First-principles data

r2SCAN+rVV10//rev-vdW-DF2 gives the bond-breaking step Ir(CH2CHCH2)3* → Ir(CH2CHCH2)2(CH2CHCH)* + H* on hydrogen-precovered iridium (211), 5.5 H nm⁻² (1.82 nm² surface supercell) (remark: the same calculation in rev-vdW-DF2 missed its lab check on clean surfaces' barriers; the barrier may be too high, as the path starts above the reactants' lowest state; any barrier to entering the layer is left out) an apparent activation barrier, referenced to the gas-phase reactant of -3.74 eV.

RPBE//rev-vdW-DF2 gives HCOOH* → HCOO* + H* on Ru(10-15) with 2.4 Me-amd per nm² (1.69 nm² cell, Me-amd: N,N'-dimethylacetamidinate) (remark: any barrier to entering the layer is left out) an apparent activation barrier, referenced to the gas-phase reactant of 0.42 eV.

rev-vdW-DF2 predicts that N(CH3)2 ligand loss, Mo((CH3)3CN)2(N(CH3)2)2(ads) → Mo((CH3)3CN)2(N(CH3)2)(ads) + N(CH3)2(ads), on Mo(321) with 16.2 B atoms/nm² preadsorbed (1.67 nm² surface supercell) (remark: this method missed its lab check on clean surfaces' barriers) has an apparent activation barrier, referenced to the gas-phase reactant of -4.01 eV and a TS energy shift, covered minus clean surface, gas-referenced of 0.42 eV.

rev-vdW-DF2 gives adsorbed SiI3CH3 splitting into adsorbed CH3 and SiI3 on the C54-TiSi2(131) slab (Si/Ti-terminated, axes a < b < c) (remark: this method missed its lab check; it probably has a faster way to split; only an estimate, as no saddle converged) an apparent activation barrier, referenced to the gas-phase reactant of -2.12 eV.

r2SCAN+rVV10//rev-vdW-DF2 predicts that the reaction IrCl(CO)3* → Ir(CO)3* + Cl* on Al/Ir-terminated IrAl(110) precovered with 7.8 H per nm² (1.02 nm² cell) (remark: the same calculation in rev-vdW-DF2 missed its lab check on clean surfaces' barriers) has an apparent activation barrier, referenced to the gas-phase reactant of -3.41 eV.

optB88-vdW//rev-vdW-DF2 predicts that the reaction CH3CH2I* → C2H5* + I* on Rh(111) precovered with 1.9 (EtCp) per nm² (1.57 nm² cell) (remark: the same calculation in rev-vdW-DF2 missed its lab check on clean surfaces' barriers; any barrier to entering the layer is left out) has an apparent activation barrier, referenced to the gas-phase reactant of -0.81 eV.

optB88-vdW//rev-vdW-DF2 gives the reaction Ni(CH2CHCH2)(Cp)* → Ni(CH2CHCH)(Cp)* + H* on Ni-terminated δ-Ni2Si(100) (axes b < a < c) precovered with 2.9 N(CH3)2 per nm² (1.05 nm² surface supercell) (remark: the same calculation in rev-vdW-DF2 missed its lab check on clean surfaces' barriers; the surface itself rearranges; the layer rearranges into a higher form than its reference, and a lower one may exist) an apparent activation barrier, referenced to the gas-phase reactant of -0.49 eV.